At the DFT (r2SCAN) level, CdSnAsSb [Cm] shows an elastic Debye temperature of 196.3 K.

According to DFT (PBEsol), monoclinic Ir<sub>2</sub>AuZn<sub>3</sub> [P2/m] (remark: doubtful: it relaxed to a cell whose proportions differ from the given one's by over 8%) has an elastic Debye temperature of 310.1 K.

At the DFT (PBEsol) level, monoclinic La<sub>4</sub>Te<sub>2</sub>SeS [P2/m] shows an elastic Debye temperature of 241.2 K.

At the DFT (PBEsol) level, tetragonal Cs<sub>2</sub>PbF<sub>2</sub>Cl<sub>2</sub> [I4/mmm] shows an elastic Debye temperature of 163.8 K.

According to rigid-ion Morse (force field), monoclinic SrMg<sub>5</sub>O<sub>6</sub> [C2/m] has an elastic Debye temperature of 643.9 K.

According to SevenNet-0 (machine-learned potential), monoclinic Hf<sub>3</sub>WPd<sub>4</sub>Si<sub>4</sub> [Pm] has an elastic Debye temperature of 274.2 K.

According to vdW-DF3-opt2, trigonal NaIrS<sub>2</sub> [P-3m1] has an elastic Debye temperature of 321.1 K.

According to DFT (PBEsol), KNaGe2As2 [P3m1] has an elastic Debye temperature of 270.2 K.

According to DFT (PBEsol), Sr5N2S2 [C2/m] has an elastic Debye temperature of 292.0 K.

At the DFT (r2SCAN) level, orthorhombic LaZn<sub>3</sub>Ge [Fmm2] shows an elastic Debye temperature of 342.3 K.

According to DFT (PBEsol), tetragonal Zr<sub>2</sub>AuAg [P4mm] has an elastic Debye temperature of 294.4 K.

According to optB88-vdW, tetragonal Li<sub>2</sub>YLuS<sub>4</sub> [I-4m2] has an elastic Debye temperature of 381.4 K.

At the DFT (PBEsol) level, monoclinic Zr<sub>3</sub>CoBi [P2<sub>1</sub>/m] shows an elastic Debye temperature of 275.6 K.

According to DFT (PBEsol), orthorhombic InGa<sub>4</sub>AsSb<sub>4</sub> [Imm2] has an elastic Debye temperature of 250.4 K.

At the DFT (PBEsol) level, trigonal RbGaSbH [P3m1] shows an elastic Debye temperature of 219.6 K.

At the DFT (PBEsol) level, rhombohedral TaMoN [R3m] shows an elastic Debye temperature of 369.0 K.

According to DFT (PBEsol), Y2ScIn3Se6 [C2/m] has an elastic Debye temperature of 242.4 K.

At the DFT (r2SCAN) level, trigonal NaLiZnTe<sub>2</sub> [P3m1] shows an elastic Debye temperature of 208.2 K.

According to PET-OMat-S (machine-learned potential), orthorhombic Ti<sub>2</sub>MoIr<sub>3</sub>Si<sub>3</sub> [Amm2] has an elastic Debye temperature of 394.3 K.

According to MACE-MPA-0 (machine-learned potential), orthorhombic Al<sub>3</sub>PAsSb [C222<sub>1</sub>] has an elastic Debye temperature of 366.3 K.

According to DFT (PBEsol), monoclinic TiMo<sub>2</sub>NbC<sub>4</sub> [C2/m] has an elastic Debye temperature of 802.7 K.

According to MACE-MPA-0 (machine-learned potential), orthorhombic BaPb<sub>2</sub>SrO<sub>4</sub> [Cmmm] has an elastic Debye temperature of 274.2 K.

At the SevenNet-l3i5 (machine-learned potential) level, Hf9TaNb2O3 [P-3m1] shows an elastic Debye temperature of 220.6 K.

According to DFT (r2SCAN), V6CrOs5 [Immm] has an elastic Debye temperature of 453.4 K.